DFT results

La-Pd-Cu-Sn compound LaPdCuSn2 (Cmme), cobalt-on-palladium substitution, 1-in-6 replacement by DFT (PBEsol) → substitution energy E_sub 0.99 eV
Hf-Pd-Cu compound HfPd2Cu (P4/mmm), (110) slab, 4.7 Å thin film by DFT (r2SCAN) (remark: doubtful) → electronic density of states near the Fermi level (within about 0.2 eV) 0.426 states/eV per atom
magnesium silver fluoride MgAgF4 (P21/c) by DFT-LDA → volume 11.4 A^3/atom
Mg-Zr-Pd-Ag compound MgZrPdAg (F-43m), (110) slab, 13.9 Å thin film by TM → electronic density of states near the Fermi level (within about 0.2 eV) 0.667 states/eV per atom